Calculated properties

With r2SCAN+rVV10, we obtain for the reaction HF(g) → HF(surface, split or whole) on HF adsorbed on clean Si(100)-p(2×2) with tilted dimers, 5.1 molecules nm⁻² (lateral cell area of 1.18 nm²) (remark: this method missed its lab check on metals; a rebuilt layer, which a real surface needn't reach) an integral reaction energy at this coverage, averaged from zero coverage of -2.70 eV and a mean energy of reaction for raising the coverage from 3.4 per nm² to this value of -1.77 eV.